r2SCAN meta-GGA gives K₂MgO₂ in Ibam, no. 72 a hole effective mass along the b axis of 1.9 m_e, a c-axis hole effective mass of 2.4 m_e and a m*_h,a of 6.1 m_e. r2SCAN+rVV10 gives Br₆CaNa₂Pb in R3, no. 146 a m* of holes parallel to the (001) plane of 3.3 m_e and a c-axis hole effective mass of 5.7 m_e. r2SCAN meta-GGA predicts that Ca₃MgO₄ in Cmmm, no. 65 has a c-axis hole effective mass of 1.3 m_e, a m*_h,a of 1.3 m_e and a hole effective mass along the b axis of 2.2 m_e. r2SCAN meta-GGA predicts that GeLa₃NaS₇ in P6₃, no. 173 has a m* of holes parallel to the (001) plane of 1.8 m_e and a c-axis hole effective mass of 0.78 m_e. r2SCAN meta-GGA gives Li₂PbS₂Se₂Si in C2, no. 5 a hole effective mass at 17° from the a axis of 0.48 m_e, a hole effective mass along the b axis of 0.58 m_e and a hole effective mass at 17 degrees from the direction perpendicular to the ab plane of 1.1 m_e. r2SCAN+U+rVV10 predicts that C₄H₄Mn₃O₁₀P₂ in P-1, no. 2 has a hole effective mass at 4° from the a axis of 5.1 m_e. r2SCAN+rVV10 gives Cs₂NiS₄Ta in Fddd, no. 70 a m*_h,a of 4.0 m_e and a hole effective mass along the b axis of 22 m_e. r2SCAN meta-GGA predicts that KHoBeF6 in P21/m has a hole effective mass along the b axis of 6.4 m_e, a hole effective mass at 33° from the a axis of 7.5 m_e and a hole effective mass at 33 degrees from the direction perpendicular to the ab plane of 20 m_e. r2SCAN+U gives Cl₆K₂MnZn in R-3, no. 148 a m* of holes parallel to the (001) plane of 0.89 m_e and a c-axis hole effective mass of 0.81 m_e. r2SCAN+rVV10 predicts that InHCl in I4/mmm has a m* of holes parallel to the (001) plane of 1.3 m_e and a c-axis hole effective mass of 4.9 m_e. r2SCAN+rVV10 gives Cs₃NpS₄ in Cmmm, no. 65 a c-axis hole effective mass of 1.2 m_e. r2SCAN+rVV10 predicts that AsSe₂ in C2/m, no. 12 has a hole effective mass along the b axis of 0.22 m_e, a hole effective mass at 10° from the normal to the bc plane of 0.56 m_e and a m_h at 10° to [001] of 2.7 m_e. r2SCAN meta-GGA predicts that O₆OsRb₅ in C2/m, no. 12 has a hole effective mass m_h* at 4° to the [101] axis of 6.6 m_e, a hole effective mass m_h* at 2° to the [10−1] axis of 12 m_e and a hole effective mass along the b axis of 17 m_e. r2SCAN meta-GGA gives O₆PtPuSr in P-31c, no. 163 a m* of holes parallel to the (001) plane of 11 m_e and a c-axis hole effective mass of 17 m_e. r2SCAN meta-GGA gives K2Mg3SiP4 in C222 a hole effective mass along the b axis of 0.61 m_e, a m*_h,a of 0.97 m_e and a c-axis hole effective mass of 1.3 m_e. r2SCAN+rVV10 predicts that KGdSe4 in P4/nbm has a m* of holes parallel to the (001) plane of 0.34 m_e and a c-axis hole effective mass of 36 m_e.